DFT results

hydrogenated amorphous silicon, with 10% H (modelled as H12Si108), reaction Si-H + H2S → Si-SH + H2 of one molecule with one Si-H bond, at one 1.5 Å bond picked as typical, with the attacked Si bonded to 1 H and 3 Si, and the leaving H to 1 Si by rev-vdW-DF2 on r2SCAN+rVV10 geometries (remark: the same calculation in r2SCAN+rVV10 missed its lab check on reaction energies; a learned potential made the glass; some cells of the glass have a lower form) -> ΔE_rxn (vs. free molecule + empty glass, by-product removed to the gas phase, negative = favourable) -0.25 eV
theta-Al2O3, missing Al atom neighboring H at an interstitial site (v(Al)–H(i)), charge +1, spin 3/2, on the Al site with 4 O at a mean 1.77 Å, about Cs symmetry, nucleus: O with 2 Al at 1.91 Å, with the most spin by hybrid DFT (HSE06) -> integrated p spin density inside the atomic PAW sphere 0.720 electrons
layered hexagonal (held flat) AlN with Sr on 12.5% of the cation sites and Hf on 12.5% of the cation sites, stress-free, one quasi-random Al36Sr6Hf6N48 cell by r2SCAN+rVV10 -> effective coordination number of aluminum 4.4, average bond length lav of Al 1.971 Å, effective coordination number of hafnium 4.7, average bond length lav of Hf 2.099 Å, effective coordination number of strontium 4.8, average bond length lav of Sr 2.404 Å
a-InGaO (In:Ga = 3:1), O atom (bonded to 2 In and 2 Ga at 1.96 to 2.26 Å), undefected host, quenched structure no. 5 by r2SCAN with semicore states (remark: such values missed their lab check; a learned potential made the glass; the sign means little, as η is near 1) -> ¹⁷O quadrupole coupling constant (C_Q) -2.71 MHz
Si(100)-(2×1) with the dangling bond of every dimer atom saturated by one H, V atom (in C6H18N3V; bonded to 3 N, and to Si of the surface) of the adsorbed product of the step Si-H* + V(NMe2)4 → Si-V(NMe2)3* + HNMe2, at a coverage of 0.85/nm² by r2SCAN on r2SCAN+rVV10 geometries (remark: the product may have lower forms) -> ground-state partial charge on V from Bader analysis 1.65 e, Bader charge on core-ionised V, counting the hole's positive charge 1.33 e, ground-state μ_spin(V) 1.11 Bohr magnetons, local spin moment of V in the presence of the core hole 1.84 Bohr magnetons, core-hole-induced increase in the adsorbate's Bader electron count (overestimates CT) 0.52
non-crystalline In–Ga–Zn oxide with [In]:[Ga]:[Zn] = 1:3:6, Zn atom (bonded to 4 O; 3.96 Å from the defect) at interstitial H (charge -1; as H on metal; nearest metals Zn at 1.6 Å, Zn at 1.8 Å, Ga at 2.5 Å, Zn at 3.1 Å and Zn at 3.3 Å) by HSE06 on r2SCAN geometries (remark: such values missed their lab check; a learned potential made the glass; usually not the lowest form at this charge; the sign means little, as η is near 1) -> nuclear quadrupole coupling constant C_Q of ⁶⁷Zn -13.0 MHz
the gas-phase protolysis TaI5 + (CH3)3CNH2 → Ta((CH3)3CNH)I4 + HI by ωB97M-V//ωB97X-D3(BJ) -> transmission coefficient κ (Eckart tunneling, highest TS, 100 °C) 1.2, transmission coefficient κ (Eckart tunneling, highest TS, 200 °C) 1.1, transmission coefficient κ (Eckart tunneling, highest TS, 300 °C) 1.1, transmission coefficient κ (Eckart tunneling, highest TS, 400 °C) 1.1
monoclinic HfO2 (space group P2_1/c), Os dopant on a Hf site (Os(Hf)), charge +3, spin 1/2, about C1 symmetry, nucleus: O with 1 Os at 1.95 Å and 3 Hf at 2.23 to 2.37 Å, 1.95 Å from the atom with the most spin by hybrid DFT (HSE06) -> smallest-magnitude principal value of the ¹⁷O hyperfine tensor 3.62 MHz, ¹⁷O A-tensor eigenvalue of intermediate magnitude 9.08 MHz, oxygen-17 hyperfine interaction tensor eigenvalue farthest from zero -23.4 MHz, core-polarization contribution to the ¹⁷O isotropic hyperfine coupling constant 5.38 MHz